Formula, Symmetry, Case, Method, Remark, Result
silicon-I, -, "Nb interstitial defect (Nb_i), charge +1, spin 1, about C3v symmetry, nucleus: Nb with 10 Si at 2.44 to 2.81 Å, part of the defect and with the most spin", PBEsol on HSE06 geometries, "transition-metal guests' couplings missed their lab check; sensitive to the k-mesh; the orbital term is left out, and may be large", b(⁹³Nb) in A∥ = a + 2b -9.32 MHz
Ru2B3, P6_3/mmc, r2SCAN structure, HSE06 + Boltzmann transport with a constant mean free path, the same calculation in r2SCAN missed its lab check, apparent carrier conc. n_Hall at 295 K (from magnitude of avg. RH) 2.91 ×10²² cm⁻³; Hall mobility μH at 295 K per nanometer of mean free path 1.46 cm²/Vs
surface reaction Co(CO)(NO)_ads → Co(NO)_ads + CO_ads at the Al/Co-terminated (110) surface of CoAl, -, -, RPBE//rev-vdW-DF2, this method puts whole depositions too far uphill, reaction energy with each species adsorbed separately -0.47 eV
amorphous SiO2 with 4.1 OH per nm², -, "F atom (in CF2; bonded to C; one of 2 alike) of reacted CF2 (inserted into a surface Si-O bond), coverage 0.69 per nm²", HSE06 ΔSCF on r2SCAN+rVV10 geometries, "its lab check passed, but had no case like this; one small patch, and a learned potential made the glass; the surface is metastable, as it has a lower form; other products may be lower", "EB(F 1s) (adsorbate-free surface E_vac = 0, calibrated to one experimental line) 692.32 eV"
amorphous phase of In-Ga-Zn-O with 2:2:1 cation stoichiometry, -, "O atom (bonded to 2 In and 1 Ga at 2.00 to 2.12 Å), defect-free, quenched sample 6", HSE06 on r2SCAN geometries, such values missed their lab check; a learned potential made the glass, ¹⁷O NMR quadrupolar coupling parameter C_Q 3.64 MHz
the gas-phase ligand exchange MoO2I2 + Al(CH3)3 → MoO2(CH3)I + Al(CH3)2I, -, -, transition-state theory with Eckart tunneling on PBE0-D3(BJ)//ωB97X-D3(BJ), "not checked against measurements; overstated, as the saddle lies below the reactants", decadic logarithm of the reaction rate constant in cm³ per molecule per second at 100 °C in the high-pressure limit -10.7; decadic logarithm of the reaction rate constant in cm³ per molecule per second at 200 °C in the high-pressure limit -11.7; decadic logarithm of the reaction rate constant in cm³ per molecule per second at 300 °C in the high-pressure limit -12.3; decadic logarithm of the reaction rate constant in cm³ per molecule per second at 400 °C in the high-pressure limit -12.7
amorphous Al2SiO5, -, "reaction Si-O + NH3 → Si-NH2 + H-O of one molecule with one Si-O bond, at one 1.61 Å bond picked as typical, with the attacked Si bonded to 4 O, and the leaving O to 1 Si and 1 Al at an angle of 150° to the bond", r2SCAN on r2SCAN+rVV10 geometries, not checked against measurements; a learned potential made the glass; other bonds change too; the search is unsure in glasses with a metal, insertion energy of the intact molecule from the gas phase to a site beside the bond in the empty glass 1.70 eV
amorphous Ta2O5 with 4.7 OH/nm², -, "reaction [C2H3O2]* + MoO2Cl2 → Cl* + [C2H3O2]MoO2Cl* at a full inhibitor layer of acetic acid (bound by AcOH + OH* → C2H3O2* + H2O; 3.9 per nm²), less one molecule per cell,, 1.27 nm² cell, gas at 10 Pa", transition-state theory on ωB97M-V//r2SCAN+rVV10, not checked against measurements; one patch of a glass that a learned potential made; the slab has a lower form; with estimated vibrations, "log k (base 10, k in s⁻¹) for the surface reaction from the adsorbed state at 400 °C 7.8"
CH3-precovered Mo(110) (7.1 CH3 per nm²) with adsorbed MoO2Br2, -, 1.12 nm² cell, r2SCAN+rVV10//rev-vdW-DF2, the same calculation in rev-vdW-DF2 missed its lab check on clean surfaces; it may split as it lands, change in adsorption energy relative to the clean surface (positive = weaker binding) 2.31 eV
bare Ru(0001), -, "B atom (in BCl2; bonded to 2 Cl, and to 3 Ru of the surface) of the adsorbed product of the step BCl3 → BCl2* + Cl*, coverage 0.99 per nm²", PBEsol ΔSCF on r2SCAN+rVV10 geometries, "its lab check passed, but had no case like this; the product may have lower forms", Fermi-referenced B 1s XPS binding energy calibrated to a single measured peak 190.39 eV
PtAl, P213, "free-standing 1.18 nm diameter [111] nanowire, 64 atoms per repeat, as Al32Pt32", r2SCAN, not checked against measurements, energy per atom relative to the bulk crystal at 0 K 0.639 eV atom⁻¹; (E − E_bulk)/A at 0 K (A the nominal surface area) 2.09 J m-2
one N atom replacing one O atom in amorphous In-Ga-Zn oxide (In:Ga:Zn atomic ratio 1:1:4), -, "at an O site originally bonded to Ga at 1.82 Å, Zn at 1.90 Å, Zn at 1.94 Å, Fermi level at the conduction band minimum, against ½N2 and ½O2", HSE06, "a learned potential made the glass; not checked against measurements, and a related check on crystals missed; one site in one model", charged-state formation energy (q = +1) 5.40 eV; charged-state formation energy (q = -1) 3.98 eV
(110)-cut slab of B1-MgO (Fm-3m) with 10 cationic layers and vacuum on both sides, -, "2×2 cell, with 3 H2O taken up on each face per 50 Å² cell", r2SCAN+rVV10, not checked against measurements, σ_surf along the 5.92 Å cell vector (tension-positive convention) -2.80 N/m; diagonal component of the surface stress tensor perpendicular to the 5.92 Å lattice vector (tension taken as positive) -0.95 N/m; absolute value of the shear surface stress τxy with x parallel to the 5.92 Å lattice vector 0.04 N/m
the reaction TiI4* + AlCl3* → AlCl3I* + TiI3* on Al-terminated γ-TiAl(110), -, -, rev-vdW-DF2, "this method puts whole depositions too far uphill; an adsorbed state has a lower form, perhaps behind a barrier", reaction energy with each species adsorbed separately -0.82 eV
tetragonal P42/nmc HfO2 with Yb substituting 18.8% of the cation sites and charge-compensating vacancies on 4.69% of the O sites, -, "stress-free, one quasi-random Hf26Yb6O61 cell", PBEsol, "the same calculation in r2SCAN+rVV10 missed its lab check; the polar phase is strongly distorted; a more distorted form of the stress-free polar phase is lower; the tetragonal cell is distorted, and is tetragonal only on average; nearer to cubic than to tetragonal", ΔE vs. Pca2_1 -36.1 meV per formula unit
gaseous 1-isopropylcyclopentadiene (iPrCpH), -, "C atom (bonded to H and 3 C), isolated molecule", r2SCAN on r2SCAN+rVV10 geometries, -, "Bader atomic charge q(C) in the electronic ground state 0.09 e; final-state Bader charge of C, including the core-hole charge -1.07 e"